## orthorhombic HfCoRhPt (Pmmm, No. 47)
DFT (r2SCAN) results
Hf 5d PDOS per atom integrated over occupied states: 3.0
occupied Hf 5d band center relative to the Fermi level: -3.33 eV
Co 3d PDOS per atom integrated over occupied states: 7.7
occupied Co 3d band center relative to the Fermi level: -2.21 eV
Rh 4d PDOS per atom integrated over occupied states: 8.3
occupied Rh 4d band center relative to the Fermi level: -2.76 eV

## Zn2FeTaO6 (P21/m)
r²SCAN+U results
O 2p PDOS per atom integrated over occupied states: 5.1
mean energy of the filled oxygen 2p states measured from the valence band edge: -2.83 eV

## NaCdPO4 (Pnma)
DFT (r2SCAN) results
Cd 4d PDOS per atom integrated over occupied states: 9.9
mean energy of the filled cadmium 4d states measured from the valence band edge: -6.00 eV
P 3p PDOS per atom integrated over occupied states: 1.1
mean energy of the filled phosphorus 3p states measured from the valence band edge: -4.73 eV
O 2p PDOS per atom integrated over occupied states: 5.1
mean energy of the filled oxygen 2p states measured from the valence band edge: -2.59 eV

## C12H18N6O (C2/c)
r²SCAN+rVV10 results
C 2p PDOS per atom integrated over occupied states: 2.8
mean energy of the filled carbon 2p states measured from the valence band edge: -5.32 eV
H 1s PDOS per atom integrated over occupied states: 0.7
mean energy of the filled hydrogen 1s states measured from the valence band edge: -5.77 eV
O 2p PDOS per atom integrated over occupied states: 5.0
mean energy of the filled oxygen 2p states measured from the valence band edge: -3.54 eV

## monoclinic U4PSe3 (P2/m, No. 10)
DFT (r2SCAN) results
U 6d PDOS per atom integrated over occupied states: 2.5
U 5f PDOS per atom integrated over occupied states: 3.1
occupied U 5f band center relative to the Fermi level: -0.78 eV
P 3p PDOS per atom integrated over occupied states: 3.5
occupied P 3p band center relative to the Fermi level: -3.24 eV
Se 4p PDOS per atom integrated over occupied states: 4.2

## orthorhombic TaNbBeB (Amm2, No. 38)
DFT (r2SCAN) results
Ta 5d PDOS per atom integrated over occupied states: 3.8
occupied Ta 5d band center relative to the Fermi level: -2.22 eV
Nb 4d PDOS per atom integrated over occupied states: 4.1
occupied Nb 4d band center relative to the Fermi level: -2.00 eV
B 2p PDOS per atom integrated over occupied states: 2.6
occupied B 2p band center relative to the Fermi level: -2.99 eV

## tetragonal Y2ScZnC (P4/mmm, No. 123)
DFT (r2SCAN) results
Y 4d PDOS per atom integrated over occupied states: 2.1
occupied Y 4d band center relative to the Fermi level: -1.49 eV
Sc 3d PDOS per atom integrated over occupied states: 1.7
occupied Sc 3d band center relative to the Fermi level: -1.38 eV
Zn 3d PDOS per atom integrated over occupied states: 10
occupied Zn 3d band center relative to the Fermi level: -6.49 eV

## monoclinic Gd2Ti2O7 (C2/m, No. 12)
DFT (r2SCAN) results
O 2p PDOS per atom integrated over occupied states: 4.9
mean energy of the filled oxygen 2p states measured from the valence band edge: -1.80 eV